Calculated properties

Q: What does r²SCAN give for ordered Ge0.2Si0.8C(001) surface (space group I-4m2, #119)?
A: The E_surf is 3.19 J m⁻².

Q: What does r²SCAN give for Tl4BaS7 (space group Pmn21)?
A: The formation energy from the elements is -0.57 eV atom⁻¹.

Q: What does r2SCAN, for the best-conducting or the mean polarisation give for the sodium calcium silicide Na3CaSi8 (space group P-4m2, #115) (remark: above a zero of ε1 at 2.16 eV that is too damped to count)?
A: The lowest plasmon energy (best-conducting or mean polarization) is 15.20 eV.

Q: What does r2SCAN+rVV10 give for ClF (space group I4mm, #107)?
A: The theoretical density is 1.96 g/cm3, the formation energy ΔE_cp relative to the most competing phases is 174 meV per atom and the atomization energy per atom is 1.46 eV atom⁻¹.

Task: estimate the r2SCAN+U result for the barium strontium manganese oxide BaSrMn2O6 (space group Fm-3m, #225).
Answer: max. atomic moment 2.55 Bohr magnetons, μ_0M_s 0.00 T and energy by which FM order is favored over the best competing order -54 meV per magnetic atom

Task: estimate the HSEsol result for the barium yttrium hafnium nitride BaYHfN3 (space group C2/c, #15).
Answer: cell volume per atom 16.6 Å^3/atom

Task: estimate the r²SCAN result for SrNi9 intermetallic (space group P-6, #174) (remark: the magnetic order is undecided).
Answer: net spin moment 0.61 μB/atom

Task: estimate the r²SCAN result for the magnesium manganese titanium oxide Mg2MnTi3O8 (space group R-3m, #166).
Answer: theoretical density 4.03 g/cm3, formation energy ΔE_cp relative to the most competing phases 67 meV per atom, atomization energy per atom 6.07 eV atom⁻¹ and total density of states (TDOS) at E_F 0.21 per eV per atom